Calculated properties

* BH₂F/Rh(211): r2SCAN+rVV10//rev-vdW-DF2 (remark: the same calculation in rev-vdW-DF2 missed its lab check on binding energies; some starts fell apart, so it may be short-lived; the slab's lower magnetic state isn't used) harmonic free energy of adsorption at 10 Pa (200 °C) -1.31 eV, harmonic free energy of adsorption at 10 Pa (300 °C) -1.06 eV, harmonic free energy of adsorption at 10 Pa (400 °C) -0.83 eV
* solid Hf(C11H19O4)2(OtBu)2 (C11H19O4 has SMILES CC(C)(C)OC(=O)C=C([O-])OC(C)(C)C), molecular lattice, sp. gr. P1̄, primitive-cell Z = 4, hypothetical packing borrowed from the Zr congener, ordered version of a disordered structure: r2SCAN+rVV10//rev-vdW-DF2 (remark: the same calculation in rev-vdW-DF2 missed its lab check on differences between like compounds) static sublimation energy (no vibrations) 163.4 kJ/mol, sublimation enthalpy at 298 K (estimated as the static energy minus 2RT) 158.5 kJ/mol
* amorphous SiO₂ with 4.1 OH per 100 Å² of surface, reaction O-[C4H12NSi]* + TiCl4 → O-TiCl3* + [C4H12NSi]Cl at a full inhibitor layer of bis(dimethylamino)dimethylsilane (bound by SiMe2(NMe2)2 + H* → SiC4H12N* + C2H7N; 2.1 per nm²), surface cell area 1.45 nm², p = 10 Pa: transition-state theory on r2SCAN+rVV10 (remark: not checked against measurements; one patch of a glass that a learned potential made; the slab has a lower form; with estimated vibrations) log10 of the prefactor of the reaction from the adsorbed state in s⁻¹ (250 °C) 13.1, log10 of the rate constant of the reaction from the adsorbed state in s⁻¹ (250 °C) -3.4
* clean W(110) surface, surface W atom (bonded to H and 10 W, and to C of the adsorbate; level with the adsorbate-free surface's top heavy atom; one of 4 alike) beside reacted HfCp2Me2 (split into C10H10Hf (on W) and 2 × CH3 (on W)), adsorbed at an areal density of 0.88/nm²: r2SCAN on r2SCAN+rVV10 geometries (remark: other products may be lower) Bader charge of W (ground state) 0.14 e, Bader charge of W (with the core hole, counting its charge) -0.46 e
* a free-standing (110) film of 8 cation layers cut from polar orthorhombic (Pca21) Hf0.5Zr0.5O2, polar axis c, Hf and Zr in alternate planes, with 3 HF taken up on each face per 37 Å² cell: one-shot HSE06 on r2SCAN+rVV10 orbitals and geometries (remark: not checked against measurements; sensitive to the arrangement of H) change in ionisation energy from the bare film (from the bulk band edge, mean of both faces) 1.75 eV
* a-In–Ga–Zn–O with cation ratio In:Ga:Zn = 1:2:1, O atom (bonded to 1 In, 2 Ga and 1 Zn; 3.79 Å from the defect) at interstitial H (charge -1; as a hydroxyl; nearest metals Zn at 2.5 Å, Zn at 2.5 Å, Zn at 2.5 Å, Ga at 3.2 Å and Ga at 3.2 Å): r2SCAN (remark: not checked against measurements; a learned potential made the glass; metals trap two of the electrons, and in HSE06 such forms are almost never as stable as charge +1; includes a lasting rearrangement of the glass; without the cell's charged background, about 0.2 eV higher per unit of positive charge; with the core hole its sign may differ) initial-state O 1s binding-energy shift (relative to its element's mean in the defect-free film) 0.43 eV, initial-state O 1s binding-energy shift (relative to the same atom without the defect) 0.31 eV
* P–K pair (neutral atoms, isolated), spin treatment: unrestricted, state: lowest found: scalar-relativistic PBE0 (remark: unlike r2SCAN's) net number of unpaired spins (0.7 Å apart) 0.00
* gaseous SnMe3(OSiH3)⁺, doublet, cation of: trimethyl(siloxo)tin: ωB97X-D3(BJ) largest C-Sn-O angle 114 degrees
* (O₂)_i in a-InZnO (In:Zn = 1:3), cavity-adjacent position occupied in the 0 charge state by spin-triplet O₂, with a 2.47 Å Zn–O bond and the second O uncoordinated by metal: HSE06 (relaxed in HSE06) (remark: a learned potential made the glass; not checked against measurements, and a related check on crystals missed; one site in one model) transition level below conduction band (0/-1) 0.51 eV
* adsorbed Si₃H₈ + adsorbed F → adsorbed SiH₃SiH₂SiH₂ + adsorbed HF on Si-terminated tetragonal MoSi₂(112): rev-vdW-DF2 Si-H distance in the transition state (breaking bond) 1.91 Å, H-F distance in the transition state (forming bond) 1.27 Å, magnitude of the transition state's imaginary frequency (rigid slab) 1134 cm-1, net Bader charge on the adsorbate in the transition state -0.53 e, zero-point correction to the forward barrier -0.11 eV
* decomposition of surface-bound CH₂C(O)CHC(CH₂)O to surface-bound CH₂C(O)CHC(CH)O and H on Ru(0001) with 3.9 coadsorbed CO per nm², lateral cell area: 1.02 nm²: optB88-vdW//rev-vdW-DF2 (remark: not checked against measurements) reaction energy (each species adsorbed separately) 0.47 eV
* scandium trialuminide (Pm3̄m), vacancy-mediated migration of Cu, replacing aluminum, with an aluminum-site vacancy as its partner: PBEsol on r2SCAN geometries (remark: not checked against measurements; activation energies built on it missed their lab check) migration barrier (in all three dimensions) 1.10 eV, top of the highest hop in which the guest moves (above the lowest guest-vacancy pair) 1.10 eV